am-SiO2 with a surface OH concentration of 4.1 per nm², Br atom (in Br2Sn; bonded to Sn; one of 2 alike) of the adsorbed product of the step O-H* + O-SnBr3* → (O)2SnBr2* + HBr (earlier: SnBr4 binds at O-H and loses Br as HBr), coverage = 0.69/nm2 by HSE06 ΔSCF on r2SCAN+rVV10 geometries (remark: not checked against measurements; one small patch, and a learned potential made the glass; the surface is metastable, as it has a lower form; the product may have lower forms) -> Br 3d5/2 binding energy shift relative to Br bonded to Sn in gas-phase SnBr4 0.05 eV